First-principles data

FeSi-type PdAl(110) surface, slab thickness = 6.9 Å / HSE06 (remark: doubtful: it includes the strain energy of another functional's geometry) / surface formation energy 1.8 J m-2
Hf$_5$Ru$_6$Sn (No. 71), point defect Sc$_{Hf}$ (site 2 of 3), x_Sc = 5% / PBEsol / density of states N(E) averaged over approximately E$_F$ ± 0.4 eV 0.186 states/eV per atom
AgCu$_9$(110) surface (No. 123), slab thickness = 7.3 Å / r2SCAN+D3(BJ)-ATM / electron work function 4.6 eV
MnCoGe(10-10) surface (No. 194), slab thickness = 3.5 Å / HISS / total magnetic moment per atom 2.0 μ_B/atom
Y$_5$ScSb$_6$ (No. 12), point defect Sb$_{i}^{0}$, supercell of 36 atoms / HSE12s / density of states N(E) averaged over approximately E$_F$ ± 0.4 eV 0.165 states/eV per atom
Ga4Al2P3Sb3 (P3m1), Ge substituting for Ga (site 2 of 4), 1 in 12 / r²SCAN (remark: doubtful) / substitution energy E$_{sub}$ 1.2 eV
Ba$_2$CuAuO$_4$ (No. 123), point defect Cu$_{i}^{0}$, supercell of 32 atoms / r²SCAN (remark: doubtful) / density of states N(E) averaged over approximately E$_F$ ± 0.4 eV 0.368 states/eV per atom / cell spin magnetic moment 1.807 Bohr magnetons
Au7Ag6 (R-3m), (10-11) surface, 9.3 Å film / r²SCAN / surface formation energy 0.9 J m-2